Calculated properties

crystal; symmetry; system; functional; result
TiSi3O8; C2/m; on the lattice of GeSi3O8; vdW-DF-C09; hole effective mass mh* harmonically averaged over directions 1.357 mₑ
Mg2ZnO3; P3m1; P3m1 order with 17% unlike pairs; rigid-ion Morse (force field); average volume per atom 11.9 A^3/atom
NiCo2MoSi8; R3m; -; SCAN; near-Fermi-level density of states (DOS, window half-width ≈ 0.4 eV) 0.308 states/eV per atom
W3NbGeSi7; I4mm; -; PET-OMAD-S (machine-learned potential); "Voigt–Reuss–Hill shear modulus 152.6 GPa; Hill-averaged Young's modulus 364.2 GPa; elastic stiffness coefficient c11 418.8 GPa; elastic stiffness coefficient c12 55.83 GPa; elastic stiffness coefficient c13 95.82 GPa; elastic stiffness coefficient c33 458.1 GPa"